PBEsol on HSE06 geometries predicts that a complex of copper in an interstitial position and an aluminum-on-silicon substitution in quartz (silica) in P3_221 (charge +1, spin 1/2, about C1 symmetry, nucleus: Cu with 3 O at 1.86 to 1.99 Å, part of the defect and with the most spin) (remark: transition-metal guests' couplings missed their lab check; much of the isotropic part may be the PAW potential's error; the orbital term is left out, and may be large) has a ⁶³Cu isotropic hyperfine constant of 34.4 MHz.